Calculated properties

We ran r2SCAN on an O atom (bonded to 3 In and 1 Ga; 3.88 Å from the defect) at an O vacancy holding one H (charge -1; as H on metal; the missing O was bonded to 3 In and 1 Ga; nearest metals In at 1.6 Å, In at 1.7 Å, In at 2.5 Å, In at 3.3 Å and In at 3.4 Å) in amorphous In-Ga-Zn oxide (In:Ga:Zn = 4:1:1) (remark: such values missed their lab check; a learned potential made the glass; it may ionize in a larger cell; metals trap two of the electrons, and in HSE06 such forms are almost never as stable as charge +1) and found that its ¹⁷O quadrupole coupling constant (C_Q) is 4.32 MHz and its η_Q is 0.20. We ran ωB97M-V without VV10//ωB97X-D3(BJ) on gaseous Si(CF3)3 (name: tris(trifluoromethyl)silicon) and found that its magnitude of the dipole moment is 1.72 D. We ran r2SCAN+rVV10//rev-vdW-DF2 on the reaction Ni(acac)2* → Ni(CH3C(O)CC(CH3)O)(acac)* + H* on Al/Ni-terminated NiAl(110) precovered with 7.3 CH3 per nm² (1.64 nm² cell, acac: acetylacetonate) (remark: the same calculation in rev-vdW-DF2 missed its lab check on clean surfaces' barriers) and found that its energy barrier for the surface reaction from the adsorbed initial state is 2.11 eV and its saddle-point energy with respect to the gaseous reactant is 1.00 eV. When a Ga atom (with a share of the trapped electrons; neighbours O at 1.84, 1.87 and 2.29 Å; nearest metal Ga at 2.48 Å; 1.45 Å from the defect) at an O vacancy (charge 0; the missing O was bonded to 1 In and 2 Ga; nearest metals Ga at 1.4 Å, Ga at 1.7 Å, In at 2.3 Å, Ga at 3.5 Å and Zn at 3.6 Å) in amorphous In-Ga-Zn oxide (In:Ga:Zn = 2:3:1) is calculated with r2SCAN (remark: not checked against measurements; a learned potential made the glass; with the core hole its sign may differ), the initial-state ΔBE(Ga 1s) vs. the Ga mean in the defect-free film is 0.40 eV and the initial-state chemical shift of the Ga 1s XPS binding energy from the same atom's defect-free value is 0.37 eV.